Computed values

crystal & case & theory & remark & ⁷⁵As A-tensor principal value closest to zero [MHz] & ⁷⁵As hyperfine principal component A$_{2}$ (ordered by magnitude) [MHz] & ⁷⁵As A-tensor principal value A$_{3}$ (ordered by increasing magnitude) [MHz] \\
\hline
gallium arsenide & defect pair of Ga on the As site and Ga on the As site, charge -1, spin 1/2, about C1 symmetry, nucleus: As with 4 Ga at 2.45 to 2.49 Å, 4.14 Å from the atom with the most spin & HSE06 & sensitive to the k-mesh; the isotropic part lacks core polarization; in a test radical the isotropic part was over 25% off the all-electron value & 13.9 & 15.0 & 64.3 \\